Simulation summary

| Compound | System | Method | Remark | Result |
|---|---|---|---|---|
| reduced-density amorphous InGaZnO₄ (ρ = 5.24 g cm⁻³) | O atom (neighbours Ga at 1.84 Å (which has 3 O), Zn at 1.88 Å (4 O), In at 2.15 Å (6 O), In at 2.61 Å (7 O); 2.95 Å from the defect) at an O vacancy (charge +1; the missing O was bonded to 1 In, 2 Ga and 1 Zn; nearest metals Ga at 1.8 Å, Ga at 1.9 Å, In at 2.7 Å, Zn at 2.9 Å and Zn at 3.7 Å) | LAK on r²SCAN geometries | a learned potential made the glass; this form is never the stable one in HSE06 | s contribution to the local spin moment in the PAW sphere 0.005 electrons; n_p↑ − n_p↓ within the atomic PAW sphere 0.058 electrons |
| reaction Hdmap* → dmap* + H* on Al/Ni-terminated NiAl(110) | Hdmap: 1-dimethylamino-2-propanol, dmap: 1-dimethylamino-2-propoxide | optB88-vdW//rev-vdW-DF2 | the same calculation in rev-vdW-DF2 missed its lab check | reaction barrier measured from the adsorbed reactant 0.33 eV; transition-state level on the energy profile, with the gas-phase reactant as zero -0.88 eV |